First-principles data

Compound, Case, Theory, Remark, Result
amorphous oxide with a metal composition of In:Ga:Zn = 1:4:1, "Zn atom (neighbours O at 1.90, 1.95, 1.97 and 2.16 Å; nearest metal Ga at 2.71 Å; 4.21 Å from the defect) at an O vacancy holding one H (charge 0; as H on metal; the missing O was bonded to 3 Ga and 1 Zn; nearest metals Ga at 1.7 Å, Ga at 1.9 Å, Ga at 2.5 Å, Zn at 2.7 Å and Ga at 3.6 Å)", DFT-r2SCAN, a learned potential made the glass; it may ionize in a larger cell; this form is never the stable one in HSE06, s-orbital spin population in the atom's PAW sphere 0.003 electrons; p-electron spin moment of the atom within its PAW sphere 0.006 electrons; nd↑ − nd↓ in the atom's PAW sphere 0.012 electrons
amorphous InGaZnO4 (a-InGaZnO4), "O atom (neighbours Ga at 1.86 Å (which has 4 O), Ga at 1.88 Å (4 O), Zn at 2.00 Å (3 O); 3.09 Å from the defect) at an O vacancy holding one H (charge 0; as H on metal; the missing O was bonded to 1 Ga and 2 Zn; nearest metals Zn at 1.8 Å, Ga at 1.9 Å, Zn at 2.0 Å, Zn at 2.7 Å and Zn at 3.3 Å)", DFT-r2SCAN, a learned potential made the glass; it may ionize in a larger cell; this form is never the stable one in HSE06, s-orbital spin population in the atom's PAW sphere 0.004 electrons; p-electron spin moment of the atom within its PAW sphere 0.039 electrons
amorphous In-Ga mixed oxide with a molar In-to-Ga ratio of 1:2, "Ga atom (neighbours O at 1.79, 1.81, 1.85 and 1.86 Å; nearest metal Ga at 3.16 Å; 2.74 Å from the defect) at an O vacancy holding one H (charge 0; as H on metal; the missing O was bonded to 3 Ga; nearest metals Ga at 1.6 Å, Ga at 2.2 Å, Ga at 2.6 Å, Ga at 2.8 Å and Ga at 3.1 Å)", HSE06 on r2SCAN geometries, a learned potential made the glass; this form is never the stable one in HSE06, s-orbital spin population in the atom's PAW sphere -0.001 electrons; p-electron spin moment of the atom within its PAW sphere -0.003 electrons; nd↑ − nd↓ in the atom's PAW sphere 0.000 electrons